Simulation summary

PBE run on ErAlF6 [#74] finished: volume = 19.3 Å³/atom
r²SCAN+rVV10 run on CrNbO4 (chromium orthoniobate) [#65] finished: magnetic moment = 0.00 μB/atom
r²SCAN+rVV10 run on elpasolite Rb2NaYF6 finished: magnetic moment = 0.00 μB/atom
PBEsol+DMFT at 600 K, paramagnetic run on La2MnTiO6 [P21/c], double counting: following, kelvin: 600 finished: gap of the paramagnet by DMFT = 2.9 eV, paramagnet's largest lasting local moment along one axis by DMFT = 4.8 μB, largest instantaneous local moment along one axis by DMFT = 4.80 μB
r²SCAN+U run on V3NF3 [#115] finished: density = 4.61 g/cm³
PBE run on Fe2CoNi [#225] finished: density = 8.23 g/cm³, energy above competing phases = 97 meV/atom, cohesive energy = 4.88 eV/atom, states at Fermi level = 1.67 per eV per atom
r²SCAN+rVV10 run on K3Nb(O2)4 (potassium tetraperoxoniobate(V)) [#121] finished: bulk modulus = 43 GPa
r²SCAN+rVV10 run on BaY2F8 [C2/m] finished: bulk modulus = 94 GPa
r²SCAN+U run on Co2(PO4)F [#141] finished: density = 4.22 g/cm³, energy above competing phases = 11 meV/atom
r2SCAN run on NaLi2Pb [#225] finished: formation energy = -0.32 eV/atom
r²SCAN+U run on Mn2RuSbO6 [#1] (remark: the magnetic order is undecided) finished: largest atomic moment = 4.15 μB, magnetisation = 0.00 T, lead of parallel spins over the best other order = 0.0 meV per magnetic atom
r²SCAN+rVV10 with independent particles and HSE06's gap run on Y2SiIBr [#156], gap: HSE06, wavelength: 1310, thickness: 500 finished: electronic permittivity by independent particles = 11.74
r²SCAN+U run on BaMoO3(SeO3) [#156] finished: volume = 15.8 Å³/atom
PBE run on Cs2CaMgF6 [Fm-3m] finished: density = 4.32 g/cm³, energy above competing phases = 18 meV/atom, cohesive energy = 4.50 eV/atom
PBE run on Eu2Zn2As3 [#12] finished: density = 6.80 g/cm³, energy above competing phases = 5 meV/atom, cohesive energy = 2.98 eV/atom, states at Fermi level = 0.29 per eV per atom
PBE run on RbMnO4 (rubidium permanganate) [#88] finished: density = 3.01 g/cm³, energy above competing phases = 5 meV/atom, cohesive energy = 4.43 eV/atom [observed: RbMnO4 (Pnma): density = 3.235 g/cm³ (283.55 K)]
HSE06 run on ordered BiOBr0.5Cl0.5 [#99] finished: calculated least direct gap = 3.68 eV
HSEsol run on Cs2AgBiCl6 double perovskite [Fm-3m] finished: magnetic moment = 0.00 μB/atom
r2SCAN run on K2PdCr9S16 [#2] finished: formation energy = -1.06 eV/atom
r2SCAN run on La2FeGe6 [Amm2] finished: density = 6.52 g/cm³, energy above competing phases = 92 meV/atom, cohesive energy = 4.40 eV/atom, states at Fermi level = 0.46 per eV per atom
r²SCAN+rVV10 run on Cs3ScBr6 [#225] finished: volume = 42.0 Å³/atom
r2SCAN run on La2CuNiO6 [#14] finished: magnetic moment = 0.06 μB/atom
PBE run on palmierite-type lead(II) orthovanadate finished: calculated least direct gap = 3.06 eV
r²SCAN+U+rVV10 run on Cs2Cr2Cl5F [#9] finished: formation energy = -1.97 eV/atom